Computed values

Formula; Functional; Pt–F bond distance (reacting bond, first reactant) [Å]; First-reactant Mayer bond order for the Pt–F bond that undergoes reaction; q_Hirshfeld(Pt) in the first reactant [e]
PtF5 + SiH3F abstraction channel of the gas-phase PtF6 + SiH3 reaction; ωB97X-D3(BJ); 1.82; 0.93; 1.05